Computed values

formula & symmetry & functional & magnetization M [μB per atom] \\
\hline
NiAg2Mn2O6 & R3 & r2SCAN+rVV10 & 0.2 \\